DFT results

Q: What does r²SCAN give for the neutral hydrogen interstitial in CuSbSnS$_{4}$ (Imma, #74) (28 atoms per supercell, pure elements as reference)?
A: The ΔE$_{f}$ is 0.5 eV.

Q: What does N12 give for the neutral carbon interstitial in Hf$_{10}$In$_{3}$Sb$_{3}$ (P$\bar{6}$2m, #189) (32 atoms per supercell, pure elements as reference) (remark: doubtful: it includes the strain energy of another functional's geometry)?
A: The ΔE$_{f}$ is -2.4 eV.

Task: estimate the MACE-MPA-0 (machine-learned potential) result for a neutral native selenium interstitial in Co$_{4}$AgSe$_{8}$ (I$\bar{4}$m2, #119) (26 atoms per supercell, pure elements as reference).
Answer: ΔE$_{f}$ 0.3 eV

Q: What does r²SCAN give for a neutral phosphorus antisite on the arsenic site (site 1 of 3) in ordered GaP$_{0.125}$As$_{0.875}$ (Fmm2, #42) (32 atoms per supercell, pure elements as reference)?
A: The ΔE$_{f}$ is -0.1 eV.

Q: What does HSE06 give for a neutral Rh vacancy (next to 2 Cr and 10 Rh) in CrRh8 (I4/mmm) (27-atom cell, Rh-rich) (remark: doubtful: it includes the strain energy of another functional's geometry)?
A: The ΔE$_{f}$ is 2.7 eV.

Q: What does r2SCAN+rVV10 give for a neutral zirconium antisite on the silicon site in Zr$_{3}$MnAl$_{3}$Si$_{2}$ (P$\bar{6}$2m, #189) (27 atoms per supercell, pure elements as reference)?
A: The ΔE$_{f}$ is 4.4 eV.

Task: estimate the HSE06 result for a neutral germanium-site vacancy in Ca$_{2}$Ir$_{2}$GeSi (P4mm, #99) (24 atoms per supercell, pure elements as reference) (remark: doubtful: it includes the strain energy of another functional's geometry).
Answer: ΔE$_{f}$ 2.7 eV

Task: estimate the PET-MAD-S 1.6 (machine-learned potential) result for a neutral fluorine-site vacancy (6-fold site) in Cs$_{2}$ZnF$_{5}$ (P4/mmm, #123) (32 atoms per supercell, pure elements as reference).
Answer: ΔE$_{f}$ 0.8 eV

Q: What does PBEsol give for a neutral gallium antisite on the zinc site (4-fold site) in Ba$_{2}$Pd$_{4}$Zn$_{3}$Ga (P$\bar{4}$m2, #115) (30 atoms per supercell, pure elements as reference)?
A: The ΔE$_{f}$ is -0.4 eV.

Task: estimate the SevenNet-l3i5 (machine-learned potential) result for the neutral hydrogen interstitial in BaOsBiO$_{6}$ (P312, #149) (27 atoms per supercell, pure elements as reference).
Answer: ΔE$_{f}$ 1.8 eV

Q: What does r2SCAN+rVV10 give for a neutral Sb-on-Si antisite in Ni9Si2Sb (P4/mmm) (48-atom cell, from the pure elements)?
A: The ΔE$_{f}$ is 1.6 eV.

Task: estimate the HSE06 result for a neutral As vacancy (site 2 of 3) in Ga5AlP3As3 (P3m1) (36-atom cell, from the pure elements) (remark: doubtful: it includes the strain energy of another functional's geometry).
Answer: ΔE$_{f}$ 3.8 eV

Q: What does MACE-MPA-0+D3(BJ) (machine-learned potential) give for a neutral silicon-site vacancy in SrCaSiO$_{4}$ (P2$_{1}$/m, #11) (28 atoms per supercell, pure elements as reference)?
A: The ΔE$_{f}$ is 11.5 eV.

Task: estimate the PBEsol result for a neutral iron-site vacancy (site 2 of 2) in HfFe$_{6}$Ga$_{6}$ (Immm, #71) (26 atoms per supercell, pure elements as reference).
Answer: ΔE$_{f}$ 1.8 eV

Q: What does PBEsol give for a neutral silicon-site vacancy (site 6 of 7) in Ti$_{3}$WGeSi$_{7}$ (P2, #3) (36 atoms per supercell, pure elements as reference)?
A: The ΔE$_{f}$ is 2.5 eV.

Q: What does HSE06 give for a neutral ruthenium-site vacancy in Ca$_{2}$MgRuO$_{6}$ (C2/m, #12) (40 atoms per supercell, pure elements as reference) (remark: doubtful: it includes the strain energy of another functional's geometry)?
A: The ΔE$_{f}$ is 12.3 eV.

Task: estimate the HSE06 result for a neutral N interstitial in Y2Nb2C3 (P-1) (35-atom cell, from the pure elements) (remark: doubtful: it includes the strain energy of another functional's geometry).
Answer: ΔE$_{f}$ -2.3 eV

Task: estimate the PBEsol result for a neutral P interstitial in Y2Pt6P (C2/m) (36-atom cell, from the pure elements).
Answer: ΔE$_{f}$ 1.1 eV

Q: What does r2SCAN+SOC give for a neutral silver antisite on the antimony site (site 3 of 3) in Sr$_{2}$PdAg$_{3}$Sb$_{4}$ (P$\bar{4}$m2, #115) (40 atoms per supercell, pure elements as reference) (remark: doubtful: it includes the strain energy of another functional's geometry)?
A: The ΔE$_{f}$ is 1.4 eV.

Task: estimate the HSE06 result for a neutral Te vacancy (site 4 of 6) in In6GaTe6Se (Cm) (42-atom cell, from the pure elements) (remark: doubtful: it includes the strain energy of another functional's geometry).
Answer: ΔE$_{f}$ 0.9 eV

Task: estimate the SevenNet-l3i5 (machine-learned potential) result for a neutral indium-site vacancy (site 1 of 3) in YSc$_{3}$In$_{3}$N$_{7}$ (Cm, #8) (42 atoms per supercell, pure elements as reference).
Answer: ΔE$_{f}$ 2.4 eV

Task: estimate the rVV10 result for a neutral Cl interstitial in AlSCl (P21/m) (48-atom cell, from the pure elements) (remark: doubtful: the cell isn't fully relaxed).
Answer: ΔE$_{f}$ 1.3 eV

Task: estimate the r2SCAN+rVV10 result for a neutral manganese antisite on the tellurium site (7-fold site) in K$_{6}$MnTe$_{4}$ (P6$_{3}$mc, #186) (44 atoms per supercell, pure elements as reference) (remark: doubtful: it includes the strain energy of another functional's geometry).
Answer: ΔE$_{f}$ 6.2 eV

Task: estimate the HSE06 result for a neutral Al vacancy (next to 5 Al, 1 Nb, 4 Ni and 4 Ru) in Nb2Ru3Ni3Al4 (P1) (36-atom cell, from the pure elements) (remark: doubtful: it includes the strain energy of another functional's geometry).
Answer: ΔE$_{f}$ 3.0 eV

Task: estimate the r²SCAN result for a neutral native germanium interstitial in MgVGe (P4/nmm, #129) (24 atoms per supercell, pure elements as reference).
Answer: ΔE$_{f}$ 2.6 eV

Task: estimate the PBEsol result for a neutral zinc-site vacancy in CaZn$_{4}$Si$_{3}$ (P4/mmm, #123) (32 atoms per supercell, pure elements as reference).
Answer: ΔE$_{f}$ 0.4 eV

Task: estimate the r²SCAN result for a neutral zinc-site vacancy (5-fold site) in CaZn$_{2}$Sn$_{2}$ (P4/nmm, #129) (30 atoms per supercell, pure elements as reference) (remark: doubtful).
Answer: ΔE$_{f}$ 0.0 eV

Task: estimate the HSE06 result for a neutral native ruthenium interstitial in SrRuP (P4/nmm, #129) (24 atoms per supercell, pure elements as reference) (remark: doubtful: it includes the strain energy of another functional's geometry).
Answer: ΔE$_{f}$ 1.7 eV

Task: estimate the HSE06 result for a neutral arsenic-site vacancy (3-fold site) in Ba$_{2}$MgAl$_{2}$As$_{4}$ (C2/m, #12) (36 atoms per supercell, pure elements as reference) (remark: doubtful: it includes the strain energy of another functional's geometry).
Answer: ΔE$_{f}$ 3.5 eV

Task: estimate the PBEsol result for a neutral antimony-site vacancy (site 3 of 5) in In$_{7}$PAsSb$_{5}$ (P1, #1) (28 atoms per supercell, pure elements as reference).
Answer: ΔE$_{f}$ 2.1 eV

Task: estimate the PBEsol result for a neutral carbon-site vacancy (site 3 of 3) in HfTi$_{5}$C$_{3}$N$_{3}$ (P4mm, #99) (48 atoms per supercell, pure elements as reference).
Answer: ΔE$_{f}$ 0.8 eV

Q: What does r2SCAN+D3(BJ) give for a neutral carbon-site vacancy (site 1 of 3) in Zr$_{7}$C$_{3}$N$_{4}$ (Cm, #8) (42 atoms per supercell, pure elements as reference) (remark: doubtful: it includes the strain energy of another functional's geometry)?
A: The ΔE$_{f}$ is 1.9 eV.